Calculated properties

With r²SCAN, we obtain for an O atom (bonded to 2 In and 1 Zn; 3.81 Å from the defect) at interstitial H (charge +1; as a hydroxyl; nearest metals In at 2.4 Å, In at 2.6 Å, Zn at 2.8 Å, Zn at 2.8 Å and Ga at 2.8 Å) in amorphous InGaZnO4 generated with a cooling rate of 270 K/ps (remark: not checked against measurements; a learned potential made the glass; without the cell's charged background, about 0.2 eV higher per unit of positive charge; with the core hole its sign may differ) an initial-state O 1s binding energy relative to the average for oxygen in the defect-free film of -0.41 eV and an initial-state O 1s core-level binding energy shift relative to the same atom in the defect-free structure of 0.09 eV.
With transition-state theory on ωB97M-V//r2SCAN+rVV10, we obtain for 3-hexyne adsorbed on amorphous Al2O3 with 7.2 OH/nm² (slab cell with a surface area of 1.11 nm²) (remark: not checked against measurements; includes a surface proton's move; one patch of a glass that a learned potential made; the slab has a lower form) an Arrhenius desorption activation energy of the intact molecule at 250 °C of 0.72 eV, a log10 of the first-order rate constant for molecular desorption in s⁻¹ at 150 °C of 8.2, a log10 of the first-order rate constant for molecular desorption in s⁻¹ at 250 °C of 9.9, a log10 of the first-order rate constant for molecular desorption in s⁻¹ at 350 °C of 11.0 and a log10 of the first-order rate constant for molecular desorption in s⁻¹ at 450 °C of 11.8.